ZrAs2O7 in P-1 / r²SCAN / crystallographic density D_x: 3.61 g/cm^3 / decomposition energy ΔE_d (compound minus competing phases): -26 meV/atom / E_coh per atom: 5.14 eV/atom
Ti4Ta3Tc9 in Pm-3m, spin polarization neglected / r²SCAN / crystallographic density D_x: 11.07 g/cm^3 / E_coh per atom: 6.72 eV/atom / D(E_F): 0.565 per eV per atom
CoGa3(BO3)4 in P-1 / r²SCAN / crystallographic density D_x: 4.98 g/cm^3 / decomposition energy ΔE_d (compound minus competing phases): 18 meV/atom / E_coh per atom: 5.83 eV/atom
MoRe2As7 in Cmce / r2SCAN+rVV10 / crystallographic density D_x: 9.77 g/cm^3 / decomposition energy ΔE_d (compound minus competing phases): -55 meV/atom / E_coh per atom: 4.56 eV/atom
BaLaSb in I4/mmm / r2SCAN+rVV10 / crystallographic density D_x: 5.81 g/cm^3 / decomposition energy ΔE_d (compound minus competing phases): 24 meV/atom / E_coh per atom: 4.17 eV/atom / D(E_F): 0.93 per eV per atom
MnAl2Ge in P4/nmm / r²SCAN / crystallographic density D_x: 5.00 g/cm^3 / decomposition energy ΔE_d (compound minus competing phases): 190 meV/atom / E_coh per atom: 3.58 eV/atom / D(E_F): 0.49 per eV per atom
VNiPt2 in I4/mmm / r²SCAN / crystallographic density D_x: 15.31 g/cm^3 / decomposition energy ΔE_d (compound minus competing phases): 31 meV/atom / E_coh per atom: 5.64 eV/atom / D(E_F): 0.75 per eV per atom
LiTl11Pa4F32 in Cm / PBE0 / crystallographic density D_x: 6.68 g/cm^3 / decomposition energy ΔE_d (compound minus competing phases): 12 meV/atom
Ti9C6Bi2 in P-31m / r²SCAN / crystallographic density D_x: 6.36 g/cm^3 / decomposition energy ΔE_d (compound minus competing phases): 57 meV/atom / E_coh per atom: 6.21 eV/atom / D(E_F): 0.49 per eV per atom
TiPd2CuIn2 in P-3m1 / HSE / crystallographic density D_x: 9.22 g/cm^3 / decomposition energy ΔE_d (compound minus competing phases): 33 meV/atom
CsNdTe2 in R-3m / r2SCAN+rVV10 / crystallographic density D_x: 5.38 g/cm^3 / decomposition energy ΔE_d (compound minus competing phases): -101 meV/atom
monoclinic Cu2GeS3 / r2SCAN+rVV10 / crystallographic density D_x: 4.54 g/cm^3 / decomposition energy ΔE_d (compound minus competing phases): 8 meV/atom / E_coh per atom: 4.01 eV/atom; vs experiment: density 4.36 g/cm³
LuNi in Pnma / r²SCAN / crystallographic density D_x: 10.54 g/cm^3 / decomposition energy ΔE_d (compound minus competing phases): -48 meV/atom / E_coh per atom: 4.94 eV/atom / D(E_F): 0.58 per eV per atom
Hf2MnIr in Fm-3m / r²SCAN / crystallographic density D_x: 15.23 g/cm^3 / decomposition energy ΔE_d (compound minus competing phases): 28 meV/atom / E_coh per atom: 6.38 eV/atom / D(E_F): 0.14 per eV per atom
BiTcO5 in P-1 / r2SCAN+rVV10 / crystallographic density D_x: 5.76 g/cm^3 / decomposition energy ΔE_d (compound minus competing phases): -28 meV/atom / E_coh per atom: 4.82 eV/atom
Ag2HfI2Cl4 in P2/c / r2SCAN+rVV10 / crystallographic density D_x: 4.91 g/cm^3 / decomposition energy ΔE_d (compound minus competing phases): 13 meV/atom / E_coh per atom: 3.66 eV/atom
KBaVO3(SeO3) in Pbcm / r²SCAN / crystallographic density D_x: 3.82 g/cm^3 / decomposition energy ΔE_d (compound minus competing phases): 34 meV/atom / E_coh per atom: 4.98 eV/atom
ScNi2B2C in I4/mmm / r²SCAN / crystallographic density D_x: 5.43 g/cm^3 / decomposition energy ΔE_d (compound minus competing phases): -4 meV/atom / E_coh per atom: 6.07 eV/atom / D(E_F): 0.54 per eV per atom
NiRh3 in P6_3/mmc / r²SCAN / crystallographic density D_x: 11.57 g/cm^3 / decomposition energy ΔE_d (compound minus competing phases): 25 meV/atom / E_coh per atom: 5.22 eV/atom / D(E_F): 0.95 per eV per atom
Be2HfN2 in P6_3/mmc / r²SCAN / crystallographic density D_x: 8.82 g/cm^3 / decomposition energy ΔE_d (compound minus competing phases): 179 meV/atom / E_coh per atom: 5.94 eV/atom
Sc2Zr2Tl4C3 in P-3m1 / r²SCAN / crystallographic density D_x: 8.86 g/cm^3 / decomposition energy ΔE_d (compound minus competing phases): 9 meV/atom / E_coh per atom: 5.19 eV/atom / D(E_F): 0.20 per eV per atom
MgZnF4 in Cmcm / r²SCAN / crystallographic density D_x: 3.60 g/cm^3 / decomposition energy ΔE_d (compound minus competing phases): 122 meV/atom / E_coh per atom: 4.21 eV/atom
Li2Cd2PCl3 in P-4m2 / r2SCAN+rVV10 / crystallographic density D_x: 3.41 g/cm^3 / E_coh per atom: 3.00 eV/atom
HgZn3Te4 in I-42m / r2SCAN+rVV10 / crystallographic density D_x: 6.36 g/cm^3 / decomposition energy ΔE_d (compound minus competing phases): 5 meV/atom / E_coh per atom: 2.41 eV/atom